Calculated properties

We ran optB88-vdW on hexagonal Co-Ag-Cu compound Co$_{2}$AgCu (space group P$\bar{6}$m2, #187) (on the lattice of Co2AgAl) and found that its magnetic moment per atom is 0.82 μB per atom.

When TaBGe2 (space group R3m) is calculated with PET-MAD-S 1.6 (machine-learned potential), the formation energy per atom is 0.27 eV per atom.